{"formula": "PdTiF6", "sg": "P312", "xc": "r2SCAN", "density [g/cm³]": 4.29, "cohesive energy [eV/atom]": 4.57}
{"formula": "clinopyroxene SrCoGe2O6", "xc": "r2SCAN+U", "density [g/cm³]": 5.11, "energy above competing phases [meV/atom]": -5}
{"formula": "Re3OsN", "sg": "P-3m1", "xc": "r2SCAN", "density [g/cm³]": 20.13, "energy above competing phases [meV/atom]": 27, "states at Fermi level [per eV per atom]": 0.43}
{"formula": "CrSbO3", "sg": "R-3", "xc": "r2SCAN+U", "density [g/cm³]": 4.76, "energy above competing phases [meV/atom]": -5}